According to vdW-DF-C09, MoRh<sub>2</sub>Pt [Pmm2] (+2.25% uniaxial deformation along [010]) has a density of electronic states g(E) within roughly 0.2 eV on either side of the Fermi level of 1.086 states/eV per atom, an average Fermi velocity of 3.575 10⁵ m/s, a strain energy E<sub>s</sub> of 8.878 meV atom⁻¹ and a uniaxial stress σ (positive in tension) of 8.605 GPa.
According to DFT (PBEsol), TiTlBr<sub>6</sub> [R-3] (at the lattice parameters of TiInBr<sub>6</sub>) has a density of electronic states g(E) within roughly 0.2 eV on either side of the Fermi level of 0.395 states/eV per atom.
According to GFN1-xTB (tight binding), 1T-TiS<sub>2</sub> [P-3m1] (+4.5% [1-100]/[11-20] shear strain) has a density of electronic states g(E) within roughly 0.2 eV on either side of the Fermi level of 1.655 states/eV per atom, an average Fermi velocity of 0.508 10⁵ m/s, a strain energy E<sub>s</sub> of 4.988 meV atom⁻¹ and a shear stress of 2.019 GPa.
At the DFT-LDA level, Bi<sub>3</sub>O [P6<sub>3</sub>/mcm] (remark: doubtful) shows a density of electronic states g(E) within roughly 0.2 eV on either side of the Fermi level of 0.302 states/eV per atom.
According to OFR2, HfPd<sub>4</sub>Zn [F-43m] has a density of electronic states g(E) within roughly 0.2 eV on either side of the Fermi level of 0.569 states/eV per atom.
According to AM05, RuO2 [P42/mnm] (-0.5% biaxial strain in the (110) plane) has a density of electronic states g(E) within roughly 0.2 eV on either side of the Fermi level of 0.604 states/eV per atom, a strain energy E<sub>s</sub> of 1.290 meV atom⁻¹ and a direction-averaged in-plane stress σ<sub>ip</sub> (positive for tension) of -3.614 GPa.
At the r2SCAN meta-GGA level, Ge<sub>6</sub>Si<sub>3</sub>C [R3m] (under biaxial strain of -1.2% in the (0001) plane) shows a density of electronic states g(E) within roughly 0.2 eV on either side of the Fermi level of 0.050 states/eV per atom, a strain energy E<sub>s</sub> of 3.869 meV atom⁻¹ and a direction-averaged in-plane stress σ<sub>ip</sub> (positive for tension) of -2.593 GPa.
At the TPSS level, MgLaAgSn<sub>2</sub> [I-4m2] shows a density of electronic states g(E) within roughly 0.2 eV on either side of the Fermi level of 0.589 states/eV per atom.
According to HSE12s+SOC, LaPt [P6<sub>3</sub>/mmc] has a density of electronic states g(E) within roughly 0.2 eV on either side of the Fermi level of 0.449 states/eV per atom and an average Fermi velocity of 5.638 10⁵ m/s.
According to r2SCAN+rVV10, Ca<sub>2</sub>NiN<sub>2</sub> [C2/m] has a density of electronic states g(E) within roughly 0.2 eV on either side of the Fermi level of 0.254 states/eV per atom.
At the r2SCAN meta-GGA level, Hf<sub>3</sub>Zr<sub>3</sub>PtSb<sub>2</sub> [P-62m] shows a density of electronic states g(E) within roughly 0.2 eV on either side of the Fermi level of 0.558 states/eV per atom.
At the vdW-DF-C09 level, La<sub>2</sub>PdCuO<sub>6</sub> [R-3] shows a density of electronic states g(E) within roughly 0.2 eV on either side of the Fermi level of 0.461 states/eV per atom.